crystal  space group  case  functional  remark  highest Γ-point phonon frequency [cm⁻¹]
PtNi5  P-6m2  +1.5% biaxial strain in the (0001) plane, other dimensions held  DFT-r2SCAN  doubtful: the run may have ended in a false, metastable or unconverged electronic or spin state; without LO-TO splitting  253